With DFT (PBEsol), we obtain for Ni2AuIn2 (space group P3m1) a near-Fermi-level density of states (DOS, window half-width ≈ 0.2 eV) of 0.519 states/eV per atom, a VRH shear modulus G of 43.59 GPa, an E_VRH of 117.5 GPa, an elastic stiffness coefficient c11 of 185.9 GPa, an elastic stiffness coefficient c12 of 113.1 GPa and an elastic stiffness coefficient c13 of 73.93 GPa.
With DFT (PBEsol), we obtain for AsAu₆Cd (space group Pmm2, no. 25) a near-Fermi-level density of states (DOS, window half-width ≈ 0.2 eV) of 0.279 states/eV per atom.
Calculations on Nb₂Ta₃Ti₄ (space group P3̄m1, no. 164) (same cell size and shape as Nb₂Ti₄Mo₃) with DFT (PBEsol) yield a near-Fermi-level density of states (DOS, window half-width ≈ 0.2 eV) of 1.620 states/eV per atom.
With r2SCAN+SOC, we obtain for CoTi₄Zn₃ (space group P4/mmm, no. 123) a near-Fermi-level density of states (DOS, window half-width ≈ 0.2 eV) of 0.694 states/eV per atom.
With r2SCAN meta-GGA, we obtain for Si₄TaZr₅ (space group P4/m, no. 83) a near-Fermi-level density of states (DOS, window half-width ≈ 0.2 eV) of 0.594 states/eV per atom.
With DFT (PBEsol), we obtain for Ga₇Ti (space group Fm3̄m, no. 225) (+0.5% biaxial strain parallel to (001)) a near-Fermi-level density of states (DOS, window half-width ≈ 0.2 eV) of 0.531 states/eV per atom, a strain energy per atom of 0.298 meV atom⁻¹ and an average in-plane stress (σxx + σyy)/2 (tensile > 0) of 0.612 GPa.
Calculations on Ba₂Cu₄GaIn₃ (space group P4̄m2, no. 115) with DFT-LDA (remark: doubtful) yield a near-Fermi-level density of states (DOS, window half-width ≈ 0.2 eV) of 0.629 states/eV per atom.
With MGGAC, we obtain for Al₄Cu₃La₂Mg (space group P4̄m2, no. 115) (-3.6% biaxial strain parallel to (100)) a near-Fermi-level density of states (DOS, window half-width ≈ 0.2 eV) of 0.547 states/eV per atom.
Calculations on TaMoRh8 (space group Cmmm) (+2% biaxial strain in the (001) plane, other dimensions held) with DFT (PBEsol) yield a near-Fermi-level density of states (DOS, window half-width ≈ 0.2 eV) of 1.167 states/eV per atom, a strain energy per atom of 20.81 meV atom⁻¹ and an average in-plane stress (σxx + σyy)/2 (tensile > 0) of 11.15 GPa.
With r2SCAN meta-GGA, we obtain for Cu₂O₅Sr₃ (space group Cmmm, no. 65) a near-Fermi-level density of states (DOS, window half-width ≈ 0.2 eV) of 0.213 states/eV per atom.
With DFT (PBEsol), we obtain for MnNi5Ga4 (space group P4/mmm) a near-Fermi-level density of states (DOS, window half-width ≈ 0.2 eV) of 0.526 states/eV per atom, a spin polarization near EF of -8.00 % and a largest local magnetic moment (spin contribution) of 3.281 μB.
Calculations on Ge₂Pd₂PtSiTi₃ (space group Amm2, no. 38) ([001] axis strained uniaxially by +3%) with rSCAN yield a near-Fermi-level density of states (DOS, window half-width ≈ 0.2 eV) of 0.434 states/eV per atom.
With TM, we obtain for CaNi2As2 (space group P4/nmm) (-1.5% biaxial strain in the (001) plane) (remark: doubtful: the k-mesh, or the interpolation on it, may be too coarse) a near-Fermi-level density of states (DOS, window half-width ≈ 0.2 eV) of 0.600 states/eV per atom.
With SCAN, we obtain for GaPbPt₄Y₂ (space group P3̄m1, no. 164) a near-Fermi-level density of states (DOS, window half-width ≈ 0.2 eV) of 0.536 states/eV per atom.
Calculations on Te₄Ti₅ (space group I4/m, no. 87) with DFT (PBEsol) yield a near-Fermi-level density of states (DOS, window half-width ≈ 0.2 eV) of 1.176 states/eV per atom.
With rev-vdW-DF2, we obtain for HfZrTaSe6 (space group P3m1) (+1% biaxial strain in the (0001) plane, other dimensions held) a near-Fermi-level density of states (DOS, window half-width ≈ 0.2 eV) of 0.334 states/eV per atom, a strain energy per atom of 1.888 meV atom⁻¹ and an average in-plane stress (σxx + σyy)/2 (tensile > 0) of 1.330 GPa.
Calculations on AlCu₂Ni₂Rh (space group Imm2, no. 44) with DFT (PBEsol) (remark: doubtful: the average over energy may be far from the value at the Fermi level itself, and can even change the other way) yield a near-Fermi-level density of states (DOS, window half-width ≈ 0.2 eV) of 0.868 states/eV per atom.
With DFT (PBEsol), we obtain for CoFe₃Ni₂Pt₂ (space group Pmmm, no. 47) a near-Fermi-level density of states (DOS, window half-width ≈ 0.2 eV) of 0.777 states/eV per atom, a spin polarization near EF of -40.51 % and a largest local magnetic moment (spin contribution) of 2.792 μB.
Calculations on CHf₂Mg (space group Cmcm, no. 63) (same cell size and shape as Hf₂ZnC) with r2SCAN meta-GGA yield a near-Fermi-level density of states (DOS, window half-width ≈ 0.2 eV) of 0.471 states/eV per atom.
With r2SCAN meta-GGA, we obtain for Fe₅NiPt₄ (space group Pmmm, no. 47) (+2.4% biaxial strain parallel to (001)) a near-Fermi-level density of states (DOS, window half-width ≈ 0.2 eV) of 0.630 states/eV per atom, a spin polarization near EF of -56.62 %, a largest local magnetic moment (spin contribution) of 3.317 μB, a strain energy per atom of 17.70 meV atom⁻¹ and an average in-plane stress (σxx + σyy)/2 (tensile > 0) of 8.443 GPa.
Calculations on Ag₄Mo (space group I4/m, no. 87) with vdW-DF2 yield a near-Fermi-level density of states (DOS, window half-width ≈ 0.2 eV) of 0.628 states/eV per atom, a spin polarization near EF of 16.53 % and a largest local magnetic moment (spin contribution) of 2.466 μB.
With rev-vdW-DF2, we obtain for HfPt₂Se₄Te₂ (space group Cm, no. 8) (+1% biaxial strain parallel to (001)) a near-Fermi-level density of states (DOS, window half-width ≈ 0.2 eV) of 0.235 states/eV per atom, a strain energy per atom of 1.408 meV atom⁻¹ and an average in-plane stress (σxx + σyy)/2 (tensile > 0) of 1.052 GPa.
With r2SCAN meta-GGA, we obtain for BaCu₂Sn₂Y (space group P3̄m1, no. 164) a near-Fermi-level density of states (DOS, window half-width ≈ 0.2 eV) of 0.422 states/eV per atom.
With vdW-DF-cx, we obtain for C₂PtV₅ (space group Immm, no. 71) a near-Fermi-level density of states (DOS, window half-width ≈ 0.2 eV) of 0.958 states/eV per atom.